DFT results

transition-state theory on r2SCAN+rVV10 predicts that Mo(CO)6 adsorbed on bare (100) face of TiN (simulation cell cross-section 1.16 nm²) (remark: not checked against measurements) has an Arrhenius activation energy of molecular desorption at 250 °C of 1.61 eV, a log₁₀ of the Arrhenius prefactor for desorption of the intact molecule, in s⁻¹, at 250 °C of 19.5, a decadic logarithm of the molecular desorption rate constant in s⁻¹ at 150 °C of 0.3, a decadic logarithm of the molecular desorption rate constant in s⁻¹ at 250 °C of 4.0, a decadic logarithm of the molecular desorption rate constant in s⁻¹ at 350 °C of 6.5 and a decadic logarithm of the molecular desorption rate constant in s⁻¹ at 450 °C of 8.3.
transition-state theory on optB88-vdW//r2SCAN+rVV10 predicts that tricarbonyl(trimethylenemethane)ruthenium adsorbed on a full inhibitor layer of diethyl disulfide (bound by Et2S2 → 2 C2H5S*; 2.5 per nm²), less one molecule per cell, on bare Ru(0001) (1.57 nm² cell) (remark: not checked against measurements; with estimated vibrations) has an Arrhenius activation energy of molecular desorption at 250 °C of 1.44 eV, a decadic logarithm of the molecular desorption rate constant in s⁻¹ at 150 °C of 1.1, a decadic logarithm of the molecular desorption rate constant in s⁻¹ at 250 °C of 4.4 and a decadic logarithm of the molecular desorption rate constant in s⁻¹ at 350 °C of 6.6.
transition-state theory on optB88-vdW//r2SCAN+rVV10 predicts that bis(cyclopentadienyl)nickel adsorbed on a full inhibitor layer of (dimethylamino)trimethylsilane (bound by SiMe3(NMe2) + H* → SiC3H9* + C2H7N; 2.8 per nm²), less one molecule per cell, on a-SiO2 with a surface OH coverage of 4.1 per nm² (simulation cell cross-section 1.45 nm²) (remark: not checked against measurements; one patch of a glass that a learned potential made; the slab has a lower form; with estimated vibrations) has an Arrhenius activation energy of molecular desorption at 250 °C of 0.79 eV, a decadic logarithm of the molecular desorption rate constant in s⁻¹ at 150 °C of 6.8, a decadic logarithm of the molecular desorption rate constant in s⁻¹ at 250 °C of 8.6 and a decadic logarithm of the molecular desorption rate constant in s⁻¹ at 350 °C of 9.8.
transition-state theory on optB88-vdW//r2SCAN+rVV10 gives HfCl4 adsorbed on a full inhibitor layer of trichloro(propyl)silane (bound by Si(nPr)Cl3 + H* → SiC3H7Cl2* + HCl; 2.5 per nm²), less one molecule per cell, on a-HfO2 with a surface OH coverage of 6.7 per nm² (simulation cell cross-section 1.19 nm²) (remark: not checked against measurements; one patch of a glass that a learned potential made; with estimated vibrations) an Arrhenius activation energy of molecular desorption at 250 °C of 1.80 eV, a decadic logarithm of the molecular desorption rate constant in s⁻¹ at 150 °C of -3.0, a decadic logarithm of the molecular desorption rate constant in s⁻¹ at 250 °C of 1.1 and a decadic logarithm of the molecular desorption rate constant in s⁻¹ at 350 °C of 3.9.
transition-state theory on r2SCAN+rVV10 gives (cyclopentadienyl)trimethoxohafnium adsorbed on a full inhibitor layer of aniline (bound by aniline → C6H6N* + ½ H2; 2.7 per nm²) on clean W(110) surface (simulation cell cross-section 1.48 nm²) (remark: not checked against measurements; with estimated vibrations) an Arrhenius activation energy of molecular desorption at 250 °C of 0.80 eV, a log₁₀ of the Arrhenius prefactor for desorption of the intact molecule, in s⁻¹, at 250 °C of 18.3, a decadic logarithm of the molecular desorption rate constant in s⁻¹ at 150 °C of 8.8, a decadic logarithm of the molecular desorption rate constant in s⁻¹ at 250 °C of 10.6 and a decadic logarithm of the molecular desorption rate constant in s⁻¹ at 350 °C of 11.8.
transition-state theory on HSE06-D3(BJ)//r2SCAN+rVV10 gives HfCl4 adsorbed on a full inhibitor layer of butanethiol (bound by BuSH + OH* → C4H9S* + H2O; 5.8 per nm²), less one molecule per cell, on hexagonal La2O3(0001) surface with a hydroxyl density of 10.0 OH/nm² (simulation cell cross-section 1.20 nm²) (remark: not checked against measurements; the slab has a lower form; the surface has many forms, and lower ones may exist; with estimated vibrations) an Arrhenius activation energy of molecular desorption at 250 °C of 0.55 eV, a decadic logarithm of the molecular desorption rate constant in s⁻¹ at 150 °C of 9.9, a decadic logarithm of the molecular desorption rate constant in s⁻¹ at 250 °C of 11.2 and a decadic logarithm of the molecular desorption rate constant in s⁻¹ at 350 °C of 12.0.
transition-state theory on optB88-vdW//r2SCAN+rVV10 gives dicobalt hexacarbonyl tert-butylacetylene adsorbed on clean Co(0001) surface (simulation cell cross-section 1.47 nm²) (remark: not checked against measurements) an Arrhenius activation energy of molecular desorption at 250 °C of 4.11 eV, a decadic logarithm of the molecular desorption rate constant in s⁻¹ at 150 °C of -27.6, a decadic logarithm of the molecular desorption rate constant in s⁻¹ at 250 °C of -18.2, a decadic logarithm of the molecular desorption rate constant in s⁻¹ at 350 °C of -11.9 and a decadic logarithm of the molecular desorption rate constant in s⁻¹ at 450 °C of -7.3.
transition-state theory on optB88-vdW//r2SCAN+rVV10 predicts that tetrakis(dimethylamido)hafnium adsorbed on a full inhibitor layer of pinacolborane (bound by HBpin + H* → BC6H12O2* + H2; 1.7 per nm²) on amorphous Si3N4 surface with 4.3 NH2 nm⁻² and 4.3 NH nm⁻² (simulation cell cross-section 1.16 nm²) (remark: not checked against measurements; one patch of a glass that a learned potential made; the slab has a lower form; with estimated vibrations) has an Arrhenius activation energy of molecular desorption at 250 °C of 1.07 eV, a decadic logarithm of the molecular desorption rate constant in s⁻¹ at 150 °C of 6.4, a decadic logarithm of the molecular desorption rate constant in s⁻¹ at 250 °C of 8.8 and a decadic logarithm of the molecular desorption rate constant in s⁻¹ at 350 °C of 10.5.
transition-state theory on rev-vdW-DF2//r2SCAN+rVV10 gives TiBr4 adsorbed on a full inhibitor layer of butanethiol (bound by BuSH → C4H9S* + ½ H2; 6.1 per nm²), less one molecule per cell, on clean Cu(111) surface (simulation cell cross-section 1.48 nm²) (remark: not checked against measurements; with estimated vibrations) an Arrhenius activation energy of molecular desorption at 400 °C of 0.57 eV, a decadic logarithm of the molecular desorption rate constant in s⁻¹ at 250 °C of 11.3 and a decadic logarithm of the molecular desorption rate constant in s⁻¹ at 400 °C of 12.5.
transition-state theory on optB88-vdW//r2SCAN+rVV10 gives HfCl4 adsorbed on a full inhibitor layer of bis(dimethylamino)dimethylsilane (bound by SiMe2(NMe2)2 + H* → SiC4H12N* + C2H7N; 1.4 per nm²), less one molecule per cell, on Cu2O(100) surface bearing 5.6 bridging OH groups per nm², representing the native oxide of copper (simulation cell cross-section 1.43 nm²) (remark: not checked against measurements; with estimated vibrations) an Arrhenius activation energy of molecular desorption at 250 °C of 1.61 eV, a decadic logarithm of the molecular desorption rate constant in s⁻¹ at 150 °C of -2.2, a decadic logarithm of the molecular desorption rate constant in s⁻¹ at 250 °C of 1.5 and a decadic logarithm of the molecular desorption rate constant in s⁻¹ at 350 °C of 4.0.
transition-state theory on optB88-vdW//r2SCAN+rVV10 predicts that bis(ethylbenzene)molybdenum adsorbed on 4H-SiC(0001), with one H on each top Si atom (0.98 nm² cell) (remark: not checked against measurements; a structure isn't fully relaxed; crowded by its periodic images; on the hexagonally stacked one of this polytype's two terraces) has an Arrhenius activation energy of molecular desorption at 250 °C of 0.92 eV, a decadic logarithm of the molecular desorption rate constant in s⁻¹ at 150 °C of 6.7, a decadic logarithm of the molecular desorption rate constant in s⁻¹ at 250 °C of 8.8, a decadic logarithm of the molecular desorption rate constant in s⁻¹ at 350 °C of 10.2 and a decadic logarithm of the molecular desorption rate constant in s⁻¹ at 450 °C of 11.2.
transition-state theory on r2SCAN+rVV10 predicts that MoCl5 adsorbed on a full inhibitor layer of butanethiol (bound by BuSH + OH* → C4H9S* + H2O; 3.1 per nm²), less one molecule per cell, on a-Ta2O5 with a surface OH coverage of 4.7 per nm² (simulation cell cross-section 1.27 nm²) (remark: not checked against measurements; one patch of a glass that a learned potential made; the slab has a lower form; with estimated vibrations) has an Arrhenius activation energy of molecular desorption at 400 °C of 1.37 eV, a log₁₀ of the Arrhenius prefactor for desorption of the intact molecule, in s⁻¹, at 400 °C of 17.4, a decadic logarithm of the molecular desorption rate constant in s⁻¹ at 250 °C of 4.1, a decadic logarithm of the molecular desorption rate constant in s⁻¹ at 400 °C of 7.1 and a decadic logarithm of the molecular desorption rate constant in s⁻¹ at 550 °C of 9.0.
transition-state theory on HSE06-D3(BJ)//r2SCAN+rVV10 predicts that MoO2Cl2 adsorbed on hydroxylated rutile SnO2(110) surface, terminal OH density 4.7 nm⁻² and bridging OH density 4.7 nm⁻² (simulation cell cross-section 1.29 nm²) (remark: not checked against measurements; sensitive to the slab's thickness) has an Arrhenius activation energy of molecular desorption at 250 °C of 1.05 eV, a decadic logarithm of the molecular desorption rate constant in s⁻¹ at 150 °C of 5.2, a decadic logarithm of the molecular desorption rate constant in s⁻¹ at 250 °C of 7.6, a decadic logarithm of the molecular desorption rate constant in s⁻¹ at 350 °C of 9.2 and a decadic logarithm of the molecular desorption rate constant in s⁻¹ at 450 °C of 10.3.
transition-state theory on optB88-vdW//r2SCAN+rVV10 gives tricarbonyl(trimethylenemethane)ruthenium adsorbed on a full inhibitor layer of butanethiol (bound by BuSH + OH* → C4H9S* + H2O; 4.1 per nm²) on amorphous MoO3 with 4.1 OH per nm² (a model of molybdenum's native oxide) (1.46 nm² cell) (remark: not checked against measurements; one patch of a glass that a learned potential made; with estimated vibrations) an Arrhenius activation energy of molecular desorption at 250 °C of 0.87 eV, a decadic logarithm of the molecular desorption rate constant in s⁻¹ at 150 °C of 7.2, a decadic logarithm of the molecular desorption rate constant in s⁻¹ at 250 °C of 9.2 and a decadic logarithm of the molecular desorption rate constant in s⁻¹ at 350 °C of 10.5.
transition-state theory on ωB97M-V//r2SCAN+rVV10 gives tricarbonyl(2,3-dimethylbutadiene)ruthenium adsorbed on bare noncrystalline Al2O3 (simulation cell cross-section 1.11 nm²) (remark: not checked against measurements; one patch of a glass that a learned potential made) an Arrhenius activation energy of molecular desorption at 250 °C of 1.04 eV, a decadic logarithm of the molecular desorption rate constant in s⁻¹ at 150 °C of 6.9, a decadic logarithm of the molecular desorption rate constant in s⁻¹ at 250 °C of 9.3, a decadic logarithm of the molecular desorption rate constant in s⁻¹ at 350 °C of 10.9 and a decadic logarithm of the molecular desorption rate constant in s⁻¹ at 450 °C of 12.1.
transition-state theory on rev-vdW-DF2//r2SCAN+rVV10 gives MoCl5 adsorbed on a full inhibitor layer of butanethiol (bound by BuSH → C4H9S* + ½ H2; 5.0 per nm²), less one molecule per cell, on (110) face of molybdenum with a half monolayer of atomic oxygen adsorbed in threefold hollow positions (2×1 periodicity) (simulation cell cross-section 1.82 nm²) (remark: not checked against measurements; each molecule is taken to wait as the bound ion; the adsorbed precursor is ionized, so this holds only at about one per cell; the reference layer relaxed to a lower form; with estimated vibrations) an Arrhenius activation energy of molecular desorption at 400 °C of 1.17 eV, a decadic logarithm of the molecular desorption rate constant in s⁻¹ at 250 °C of 5.6, a decadic logarithm of the molecular desorption rate constant in s⁻¹ at 400 °C of 8.1 and a decadic logarithm of the molecular desorption rate constant in s⁻¹ at 550 °C of 9.7.